First-principles data

## amorphous In-Ga-O with In:Ga = 1:5, Ga atom (bonded to 4 O; 3.84 Å from the defect) at an O vacancy holding one H (charge -1; as H on metal; the missing O was bonded to 3 Ga; nearest metals Ga at 2.0 Å, Ga at 2.2 Å, Ga at 2.2 Å, Ga at 3.4 Å and In at 3.5 Å)
HSE06 on r2SCAN geometries results
remark: such values missed their lab check; a learned potential made the glass; it may ionize in a larger cell; metals trap two of the electrons, and in HSE06 such forms are almost never as stable as charge +1; the sign means little, as η is near 1
quadrupole interaction constant C_Q of the ⁷¹Ga nucleus: -14.4 MHz

## amorphous Ga-Zn-O with Ga:Zn = 5:1, Ga atom (bonded to 4 O; 2.60 Å from the defect) at interstitial H (charge -1; as a hydroxyl; nearest metals Ga at 2.3 Å, Ga at 2.4 Å, Ga at 2.6 Å, Ga at 2.7 Å and Zn at 3.1 Å)
r2SCAN results
remark: such values missed their lab check; a learned potential made the glass; metals trap two of the electrons
quadrupole interaction constant C_Q of the ⁷¹Ga nucleus: -20.8 MHz
asymmetry ηQ of the quadrupole coupling tensor: 0.09